Within MACE-MPA-0 (machine-learned potential), B1 lithium chloride (+4.5% (110) biaxial strain, out-of-plane dimension fixed) is found to have an energy relative to the unstrained cell of 18.08 meV/atom and a mean in-plane stress, positive in tension of 3.197 GPa.
t-zirconium dioxide (biaxially strained by +1.2% in the (001) plane) was studied in DFT-PBE, where its energy relative to the unstrained cell equals 4.971 meV/atom and its mean in-plane stress, positive in tension equals 6.045 GPa.